DFT results

RbLiZn3O4 (space group Cm) by DFT-PBEsol → cell volume per atom 12.5 A^3/atom
ScTaO4 (space group Cmmm) by MACE-MPA-0 (machine-learned potential) → isotropic shear modulus μ (Hill approximation) 89.84 GPa, Young's modulus (Voigt–Reuss–Hill average) 232.4 GPa, polycrystalline Poisson's ratio ν (Hill average) 0.293, longitudinal wave speed cL in a polycrystal 6.824 km s⁻¹, polycrystalline transverse sound velocity 3.691 km s⁻¹, Debye temperature (elastic) 533.2 K